Simulation summary

Crystal & Symmetry & Method & Span between the two doping limits [eV] \\
\hline
NaMgScGe2Se6 & P312 & derived from HSE06, and from the study of doping limits (r²SCAN+rVV10, against HSE06's band edges) & 0.38 \\
Mg2W3O8 & P63mc & derived from HSE06, and from the study of doping limits (r²SCAN, against HSE06's band edges) & 2.74 \\
Zn$_4$PS$_2$Cl & I$\bar{4}$2m, No. 121 & derived from HSE06, and from the study of doping limits (r²SCAN, against HSE06's band edges) & 0.47 \\
Li$_2$GaAlTe$_4$ & I$\bar{4}$, No. 82 & derived from HSE06+D3, and from the study of doping limits (r²SCAN, against HSE06's band edges) & 1.49 \\
Mg$_2$PdO$_4$ & P4$_1$22, No. 91 & derived from HSE06, and from the study of doping limits (r²SCAN, against HSE06's band edges) & 1.70 \\
zinc-blende GaAs & F$\bar{4}$3m, No. 216 & derived from HSE06, and from the study of doping limits (r²SCAN, against HSE06's band edges) & 2.61 \\
Li$_2$Mg$_3$Ge$_2$Se$_8$ & Pc, No. 7 & derived from HSE06, and from the study of doping limits (r²SCAN, against HSE06's band edges) & 0.49 \\
HgCd$_4$Te$_5$ & R3m, No. 160 & derived from HSE06, and from the study of doping limits (r²SCAN+rVV10, against HSE06's band edges) & 1.40 \\
AgAl$_5$S$_8$ & R$\bar{3}$m, No. 166 & derived from HSE06, and from the study of doping limits (r²SCAN+rVV10, against HSE06's band edges) & 0.94 \\
CaTbAlTe$_4$ & Pnma, No. 62 & derived from HSE06, and from the study of doping limits (r²SCAN+rVV10, against HSE06's band edges) & 0.87 \\
Li$_8$Ge$_2$TeSe$_7$ & P2$_1$/m, No. 11 & derived from HSE06, and from the study of doping limits (r²SCAN+rVV10, against HSE06's band edges) & 0.79 \\
Gd2S3-type Sc$_2$O$_3$ & - & derived from HSE06, and from the study of doping limits (r²SCAN, against HSE06's band edges) & 3.71 \\